Computed values

formula; system; theory; remark; B 2p share of the extra electron's orbital in the fragmented anion [%]; root-mean-square radius of the extra electron's orbital in the fragmented anion [Å]
gaseous BH3(OH2); name: aquatrihydridoboron; ωB97M-V//ωB97X-D3(BJ); the ion is at best metastable; 94; 2.2